| crystal | space group | method | remark | computed Eg (direct) [eV] |
|---|---|---|---|---|
| orthorhombic SiS₂ | Ibam | RPBE | it relaxed far from the starting structure | 3.60 |
| Co₃S₄ | Fd-3m | OFR2 | - | 0.18 |